First-principles data

crystal & symmetry & system & method & remark & result \\
\hline
ZrMg$_2$Ga & I4/mmm & - & GGA-PBEsol & - & density of states within about 0.2 eV of the Fermi energy 0.994 states/eV per atom; ⟨v$_F$⟩ 3.201 10⁵ m/s; elastic stiffness coefficient c$_{11}$ 89.32 GPa; elastic stiffness coefficient c$_{12}$ 98.37 GPa; elastic stiffness coefficient c$_{13}$ 39.53 GPa; elastic stiffness coefficient c$_{33}$ 94.05 GPa \\
Ta5NbC3 & Cm & - & PET-OMAD-S (machine-learned potential) & - & incompressibility 259 GPa \\
LiMgBN2 & I-4m2 & - & LDA & - & calculated minimum vertical band gap 3.326 eV \\
SrAg2Al3 & P6/mmm & on the lattice of SrPd2Al3 & r²SCAN & - & lowest q = 0 optical phonon frequency ν$_{opt}$ (minus sign if imaginary) 112.5 1/cm \\
Zr$_2$NbC$_2$N & I4/mmm & - & r²SCAN & - & density of states within about 0.2 eV of the Fermi energy 0.301 states/eV per atom; Drude plasma energy ħω_p averaged over directions 6.269 eV; in-plane Drude plasma frequency 6.079 eV; intraband plasma frequency ω$_p$ (E ∥ c) 6.635 eV; product of resistivity and electron mean free path, averaged over directions 9.920 10⁻¹⁶ Ω m²; ρ$_{0λ}$ within the basal plane 10.38 10⁻¹⁶ Ω m² \\
double perovskite Sr$_2$AlTaO$_6$ & Fm-3m & under an applied pressure of 2.5 GPa & GGA-PBEsol & - & lowest q = 0 optical phonon frequency ν$_{opt}$ (minus sign if imaginary) -52.62 1/cm \\
EuY2O4I & P4/mmm & - & HSE06 & - & formation energy from the elements -3.1 eV per atom \\
MoSi & P2$_1$3 & lattice fixed to that of VSi & r²SCAN & - & avg. NN distance r$_{NN}$ 2.372 Å; mean bond length between the Mo site and its 13 nearest neighbours 2.696 Å \\
Sc$_3$Ir$_2$Tl & P4/mmm & - & GGA-PBEsol & - & calculated VBM–CBM gap 0.0 eV \\
CdSc3O & Pm-3m & - & MS1 & - & cell volume per atom 18 Å³ per atom \\
Y$_2$CN$_2$O$_2$ & P6$_3$/mmc & - & r²SCAN & - & formation energy from the elements -2.5 eV per atom \\
KScSSe & P3m1 & - & GGA-PBEsol & doubtful: the cell is unstable against strain in DFT & elastic stiffness coefficient c$_{11}$ 74.25 GPa; elastic stiffness coefficient c$_{12}$ 26.63 GPa; elastic stiffness coefficient c$_{13}$ 23.40 GPa; elastic stiffness coefficient c$_{33}$ 99.81 GPa; elastic stiffness coefficient c$_{44}$ -23.95 GPa \\
CdZn$_4$S$_2$Te$_3$ & R3m & (10-10) biaxial strain, ε = +0.8% & Stillinger-Weber (force field) & - & cell volume per atom 26 Å³ per atom \\
Li4CuNBrCl & Imm2 & +1% biaxial strain in the (010) plane, other dimensions held & GGA-PBEsol & doubtful & relative permittivity ε$_r$ (electronic contribution, averaged over directions) 4.542; zero-frequency electronic refractive index (directional average) 2.131 \\
Lu$_2$IClBr$_4$ & P1 & - & PET-OMat-S+D3(BJ) (machine-learned potential) & - & cell volume per atom 34 Å³ per atom \\
InAl$_3$N$_4$ & P3m1 & (0001) biaxial strain, ε = +2.4% & WC & - & cell volume per atom 12 Å³ per atom \\
InB$_3$N$_4$ & P-43m & - & PET-OMat-S (machine-learned potential) & - & lowest q = 0 optical phonon frequency ν$_{opt}$ (minus sign if imaginary) 245.7 1/cm; lattice thermal conductivity at 300 K, averaged over x, y and z 8.037 W/m-K; average κ$_L$ at 300 K (isotopically pure) 8.092 W/m-K \\
VBrCl & P3m1 & - & rVV10 & not the ground state; doubtful & average electron effective mass 1.23 mₑ \\
YRhSi & P4/nmm & - & GGA-PBEsol & - & formation energy from the elements -1.1 eV per atom \\
CdPbGeO4 & Pmc21 & -0.8% biaxial strain in the (100) plane & r²SCAN & - & distance from Ge to its farthest first-shell neighbor 2.024 Å; out-of-plane strain ε$_⊥$ for the (100) orientation 0.585 % \\
YbPdAu$_4$ & F-43m & - & r²SCAN+SOC & doubtful & density of states within about 0.2 eV of the Fermi energy 2.484 states/eV per atom \\
Al$_6$AsPS$_4$ & C2/m & - & r²SCAN & - & formation energy from the elements -0.6 eV per atom \\
Cu2InAlS4 & I-42m & -3% uniaxial strain along [001] & HSE06 & without LO-TO splitting & highest Γ-point phonon frequency 451 1/cm \\
Ti$_3$Pd$_5$ & P4/mmm & (110) biaxial strain, ε = -1.6% & GGA-PBEsol & - & density of states within about 0.2 eV of the Fermi energy 0.626 states/eV per atom; strain energy 8.863 meV/atom; mean in-plane stress σ$_∥$ (positive = tensile) -6.217 GPa \\
Ga$_3$PSb$_2$ & P3m1 & - & PET-OMAD-S (machine-learned potential) & - & cell volume per atom 26 Å³ per atom \\
Sc3VO4Br4 & Fmm2 & - & r²SCAN+D3(BJ) & - & V–neighbour distance averaged over the 4 closest atoms 2.063 Å \\
BGa3Al4N8 & P3m1 & - & GGA-PBEsol & - & harmonic average of the effective mass of holes over crystal directions 0.701 mₑ; arithmetic mean of the Voigt and Reuss shear moduli 71.68 GPa; isotropic Young's modulus in the Voigt–Reuss–Hill (VRH) scheme 192.6 GPa; elastic stiffness coefficient c$_{11}$ 291.7 GPa; elastic stiffness coefficient c$_{12}$ 205.9 GPa \\
MgCd4Te5 & I-4 & - & GGA-PBEsol & - & calculated minimum vertical band gap 0.994 eV \\
AgAl$_3$As$_2$Te$_2$ & P-4m2 & - & SCAN+rVV10 & - & cell volume per atom 26 Å³ per atom \\
Cr2InB2 & Cmmm & +4.5% uniaxial strain along [010] & GGA-PBEsol & - & lowest q = 0 optical phonon frequency ν$_{opt}$ (minus sign if imaginary) 96.26 1/cm \\
2H-SiC & P6$_3$mc & strained +3.6% in shear between [11-20] and [1-100] & GFN1-xTB (tight binding) & - & strain energy 6.282 meV/atom; shear stress component 4.937 GPa \\
Mg2ZrN2 & P-3m1 & -1% uniaxial strain along [0001] & LDA (VWN) & - & density of states within about 0.2 eV of the Fermi energy 0.247 states/eV per atom \\